3-cation-layer brookite TiO₂(010) slab in vacuum, indexed on a 9.2 × 5.4 × 5.1 Å cell, bare by r2SCAN+rVV10 (remark: not checked against measurements; these methods wrongly put other TiO2 phases below rutile) → energy relative to bulk rutile (P42/mnm) 591.7 meV per cation, parent-crystal energy referenced to the bulk P42/mnm rutile phase -15.8 meV per cation